DFT results

compound & space group & system & method & remark & result \\
\hline
NbTaTiC$_{3}$ & P4mm & - & r2SCAN+rVV10 & - & density of states within about 0.4 eV of the Fermi energy 0.304 states/eV per atom \\
anti-rutile Ti$_{2}$N & - & - & SG4 & - & density of states within about 0.4 eV of the Fermi energy 0.502 states/eV per atom \\
Ba3Lu2O7 & I4/mmm & at 12 GPa & PBEsol & - & density of states within about 0.4 eV of the Fermi energy 0.637 states/eV per atom \\
HfTiTe4 & Imm2 & - & TPSS & doubtful: the cell's symmetry or starting geometry may have kept it from a lower structure & density of states within about 0.4 eV of the Fermi energy 0.597 states/eV per atom \\
NbFePbSrO$_{6}$ & F-43m & - & PBEsol & not the ground state & density of states within about 0.4 eV of the Fermi energy 0.227 states/eV per atom; highest zone-center phonon frequency of the computed cell 746.8 cm-1 \\
Pb$_{7}$Ge$_{4}$Si & P3m1 & fixed Sn$_{7}$Ge$_{4}$Si cell & HSEsol+SOC & - & density of states within about 0.4 eV of the Fermi energy 0.155 states/eV per atom \\
TiZrHfTe$_{6}$ & P312 & - & HSEsol+SOC & - & density of states within about 0.4 eV of the Fermi energy 0.274 states/eV per atom \\
Pb$_{4}$ZrHf & P-1 & - & r²SCAN & - & density of states within about 0.4 eV of the Fermi energy 0.398 states/eV per atom; highest zone-center phonon frequency of the computed cell 155.0 cm-1; formation energy referenced to the Cmcm phases of ZrPb$_{2}$ and HfPb$_{2}$ 0.083 meV per atom \\
NbTa$_{2}$C$_{2}$N & Cm & - & r2SCAN+rVV10 & - & density of states within about 0.4 eV of the Fermi energy 0.584 states/eV per atom \\
Cd$_{2}$Ca$_{3}$Ba$_{5}$ & P1 & - & HISS & - & density of states within about 0.4 eV of the Fermi energy 1.020 states/eV per atom; formation energy referenced to the I4/m phases of Ca$_{4}$Cd and Ba$_{4}$Cd 25.42 meV per atom \\
Au$_{2}$Sr$_{2}$PSb & Amm2 & - & HSE06 & - & density of states within about 0.4 eV of the Fermi energy 0.103 states/eV per atom \\
N$_{2}$Te$_{3}$O & Cc & - & rVV10 & - & density of states within about 0.4 eV of the Fermi energy 0.239 states/eV per atom; arithmetic mean of the Voigt and Reuss shear moduli 9.15 GPa; Hill-averaged Young's modulus 24.57 GPa; polycrystalline Poisson's ratio ν (Hill average) 0.343 \\
GaZnN$_{2}$ & P-4m2 & - & HSE06 & - & density of states within about 0.4 eV of the Fermi energy 0.329 states/eV per atom; highest zone-center phonon frequency of the computed cell 677.8 cm-1 \\
Sc$_{3}$In$_{3}$SnGe$_{2}$Al$_{3}$ & P-1 & - & PBEsol & - & density of states within about 0.4 eV of the Fermi energy 0.418 states/eV per atom; arithmetic mean of the Voigt and Reuss shear moduli 37.21 GPa; Hill-averaged Young's modulus 96.41 GPa; highest zone-center phonon frequency of the computed cell 263.2 cm-1; formation energy referenced to the Pmmm phases of ScInSnAl and ScInGeAl 6.056 meV per atom; polycrystalline Poisson's ratio ν (Hill average) 0.295 \\
Al$_{3}$Mo & Fmmm & - & HSE06 & - & density of states within about 0.4 eV of the Fermi energy 0.544 states/eV per atom; highest zone-center phonon frequency of the computed cell 413.3 cm-1 \\
AlFeO$_{4}$ & P2$_{1}$/c & - & PBEsol+SOC & not the ground state & density of states within about 0.4 eV of the Fermi energy 0.345 states/eV per atom; maximum atom-resolved spin moment 2.044 μB; maximum absolute local orbital moment 0.003 μB \\
MoNb$_{2}$W$_{6}$Ta$_{3}$ & Immm & - & PBEsol & - & density of states within about 0.4 eV of the Fermi energy 0.583 states/eV per atom; arithmetic mean of the Voigt and Reuss shear moduli 104.1 GPa; Hill-averaged Young's modulus 276.3 GPa; highest zone-center phonon frequency of the computed cell 260.3 cm-1; formation energy referenced to the Immm phases of TaW$_{2}$Mo and TaW$_{2}$Nb -5.573 meV per atom; polycrystalline Poisson's ratio ν (Hill average) 0.327 \\
TiPd3Si8 & Pm-3m & on the lattice of NiPd3Si8 & AM05 & - & density of states within about 0.4 eV of the Fermi energy 0.408 states/eV per atom \\
Mo2ReS5Te & Cm & - & r2SCAN+D3(BJ) & - & density of states within about 0.4 eV of the Fermi energy 0.314 states/eV per atom \\
Hf2AlN & C2/m & - & optB88-vdW & - & density of states within about 0.4 eV of the Fermi energy 0.347 states/eV per atom \\
ScZrY$_{2}$P$_{2}$ & Immm & - & BEEF-vdW & - & density of states within about 0.4 eV of the Fermi energy 1.018 states/eV per atom \\
Zn$_{2}$Pd$_{3}$Mg$_{3}$ & Immm & - & HSE06 & doubtful: it relaxed to a cell whose proportions differ from the given one's by over 8% & density of states within about 0.4 eV of the Fermi energy 0.242 states/eV per atom \\
ZrSnPt3Se10 & P3m1 & at 6 GPa & HSE06+D3(BJ) & - & density of states within about 0.4 eV of the Fermi energy 0.092 states/eV per atom \\
Cu$_{2}$Rh$_{2}$ScHfSi$_{4}$ & C222 & - & PBEsol & - & density of states within about 0.4 eV of the Fermi energy 0.527 states/eV per atom; arithmetic mean of the Voigt and Reuss shear moduli 62.09 GPa; Hill-averaged Young's modulus 166.0 GPa; highest zone-center phonon frequency of the computed cell 519.7 cm-1; formation energy referenced to the I-4m2 phases of ScRhCuSi$_{2}$ and HfRhCuSi$_{2}$ 2.587 meV per atom; polycrystalline Poisson's ratio ν (Hill average) 0.337 \\
NbVSe5 & C2 & - & LDA & - & density of states within about 0.4 eV of the Fermi energy 0.605 states/eV per atom \\
ZnAuZr & Amm2 & - & HSE06 & - & density of states within about 0.4 eV of the Fermi energy 0.487 states/eV per atom \\
Sn8GeSi & I-4 & - & HSE06 & - & density of states within about 0.4 eV of the Fermi energy 0.026 states/eV per atom; highest zone-center phonon frequency of the computed cell 330.9 cm-1; formation energy referenced to the I-4 phases of Ge$_{9}$Si and Sn$_{9}$Si 10.33 meV per atom \\
GaSb$_{6}$P$_{2}$As$_{5}$ & R3m & - & SCAN+rVV10 & - & density of states within about 0.4 eV of the Fermi energy 0.218 states/eV per atom \\
Bi$_{6}$Ag$_{3}$PtNi$_{2}$ & R-3 & - & optB88-vdW & - & density of states within about 0.4 eV of the Fermi energy 0.404 states/eV per atom \\
Nb5Ge & P2/m & - & r2SCAN+SOC & - & density of states within about 0.4 eV of the Fermi energy 0.794 states/eV per atom \\
Pt$_{4}$MoW & P4/mmm & - & BLYP & - & density of states within about 0.4 eV of the Fermi energy 0.711 states/eV per atom \\
In$_{2}$SbAlP$_{3}$As & Pm & - & PBEsol & - & density of states within about 0.4 eV of the Fermi energy 0.124 states/eV per atom; highest zone-center phonon frequency of the computed cell 434.7 cm-1 \\